DFT results

cubic CoNiAs in No. 216, (110) surface, 3.8 Å film by PBEsol+DMFT → highest long-lived on-site d-electron moment in the paramagnetic (PM) phase 0.830 μB, instantaneous d-shell moment (maximum over sites) 1.544 μB
tetragonal Ti2Ni2Al in No. 127, (100) surface, 6.7 Å film by HSE12s (remark: doubtful: it includes the strain energy of another functional's geometry) → surface energy σ 2.49 J m-2